Computed values

BaCa3Ti8F40 (Cm), (120) surface by DFT (r2SCAN) => surface energy 0.22 J/m²
ordered Ga0.2Al0.8Sb (R3m, rhombohedral), (11-20) surface plane by r2SCAN+rVV10 => surface energy 0.75 J/m²
Hf2Ir (Pnma), (112) surface by DFT (r2SCAN) => surface energy 2.07 J/m²
cobalt gallium germanide (Co4GaGe3) (R3, rhombohedral), (11-20) surface plane by RPBE => surface energy 1.18 J/m²
copper niobium telluride (CuNbTe2) (P21/m, monoclinic), (10-1) surface plane by DFT (r2SCAN) => surface energy 0.20 J/m²
Ca7Sc16TiSe32 (C2/m), (11-1) surface by DFT (r2SCAN) (remark: perhaps lowered by a distortion) => surface energy 0.62 J/m²
Ca23ZnTi4O32 (Cmmm), (110) surface by DFT (r2SCAN) => surface energy 0.71 J/m²
Nb4Re (R-3m), (11-20) surface by DFT (r2SCAN) => surface energy 2.59 J/m²
La-Cu-Ga compound La2Cu5Ga3 (Ibam, orthorhombic), (101) surface plane by DFT (r2SCAN) => surface energy 1.10 J/m²
tantalum vanadium tungsten silicide (TaV2W2Si10) (I4/mmm, tetragonal), (105) surface plane by DFT (r2SCAN) => surface energy 2.30 J/m²
niobium beryllium tin arsenide (NbBe8Sn7As16) (I-4, tetragonal), (112) surface plane by DFT (r2SCAN) => surface energy 0.85 J/m²
Zr9O2N4 (C2/m, monoclinic), (10-2) surface plane by DFT (PBEsol) => surface energy 1.90 J/m²